wet-etch step in which H2PO4⁻(aq) cleaves the Zn-O bond of Zn(OH)(H2O)2-OZn(OH)(H2O)2 (a cluster standing in for IGZO, ITO or another oxide of In, Ga, Zn or Sn), extra explicit waters: 3, etchant: 1 M, path: new group binds to the metal first / PBE0-D3(BJ)/SMD//B3LYP-D4 (remark: this method missed its lab check; in ωB97M-V/SMD it lies below a neighboring minimum, so is no barrier from that side; includes the metal's uptake of water; the metal may hold too few waters; forms with a further bridge, which can be much lower, were left out) / G_rel of the 2nd TS (H transfer, 25 °C, reference: reactants at infinite separation): -34.8 kJ mol⁻¹
the aqueous cleavage of the Al-As bond of Al(OH)2(H2O)-AsH2 (a cluster model of AlAs) by OH⁻, 3 further explicit waters, etchant at 1 mol/L, hydrolysis / LC-ωPBE-D3(BJ)/SMD//B3LYP-D4 (remark: this method missed its lab check; in ωB97M-V/SMD it lies below a neighboring minimum, so is no barrier from that side; includes the metal's uptake of water; the metal may hold too few waters) / G_rel of the 2nd TS (H transfer, 25 °C, reference: reactants at infinite separation): -49.4 kJ mol⁻¹
aqueous cleavage of the Si-O bond of Si(OSiH3)2(SiH3)-OSiH3 (a cluster model of silicon's native oxide) by H3PO4, associative attack at 1 molar etchant, with 3 more water molecules included explicitly / ωB97M-V/SMD//B3LYP-D4 (remark: this method missed its lab check; in ωB97M-V/SMD it lies below a neighboring minimum, so is no barrier from that side) / G(TS2) − G(separated reactants) for Si–O bond breaking with H transfer at 25 °C: 71.6 kJ mol⁻¹
aqueous cleavage of the Si-O bond of Si(OH)3-OC2H5 (a cluster model of deposited SiO2) by water, model with 3 extra explicit waters, reacting associatively in pure water / LC-ωPBE-D3(BJ)/SMD//B3LYP-D4 (remark: this method missed its lab check; in ωB97M-V/SMD it lies below a neighboring minimum, so is no barrier from that side) / free energy at 25 °C of the second activated complex (2 hydrogen transfers) relative to the sum of the individual reactant free energies: 87.9 kJ mol⁻¹ / G_rel of the 3rd TS (2 H transfers, T = 25 °C, separated reactants as reference): 88.8 kJ mol⁻¹ / TS4 Gibbs energy ΔG referenced to the separate reactants at 25 °C (Si–O bond rupture): 58.8 kJ mol⁻¹
Si-Si bond cleavage in Si(SiH3)3-SiH3 (a cluster model of silicon) by OH⁻ in aqueous solution, associative attack at 1 molar etchant, with 3 more water molecules included explicitly / PBE0-D3(BJ)/SMD//B3LYP-D4 (remark: this method missed its lab check; no saddle was found, so a constrained structure stands in for it; in ωB97M-V/SMD it lies below a neighboring minimum, so is no barrier from that side) / ΔG(separated reactants → TS2) for Si–Si bond cleavage at 25 °C: 48.5 kJ mol⁻¹
aqueous reaction of H2SO5 with Ge(GeH3)(OH)2-GeH3 (a model cluster for germanium) that oxidizes the Ge–Ge bond, 1 mol dm⁻³ preassociated etchant, 3 further water molecules treated explicitly, oxidation in more than one elementary step / ωB97M-V/SMD//B3LYP-D4 (remark: this method missed its lab check; probably too high, as this functional overestimates saddles with a long O-O bond) / Gibbs energy of the second transition state relative to the separated reactants (2 Ge-O bonds form, Ge-Ge breaks, O-O breaks and 2 H transfers, 25 °C): 102.2 kJ/mol
aqueous Si-H bond oxidation of Si(OH)3-H by H2O2 (with NH3), 1 mol dm⁻³ preassociated etchant, 3 further water molecules treated explicitly, oxidation in more than one elementary step / ωB97M-V/C-PCM//B3LYP-D4 (remark: this method missed its lab check; probably too high, as this functional overestimates saddles with a long O-O bond) / Gibbs energy at 25 °C of the second activated complex (formation of H–O, scission of Si–H and O–O, transfer of hydrogen) taking the separated reactants as zero: 86.6 kJ mol⁻¹
the aqueous cleavage of the Si-N bond of Si(NH2)3-NH2 (a cluster model of silicon nitride) by water, 1 further explicit water, in pure water, associative path / ωB97M-V/C-PCM//B3LYP-D4 (remark: this method missed its lab check; in ωB97M-V/SMD it lies below a neighboring minimum, so is no barrier from that side) / Gibbs free energy of TS2 (Si–N bond cleavage) relative to the separated reactants at 25 °C: 3.1 kJ mol⁻¹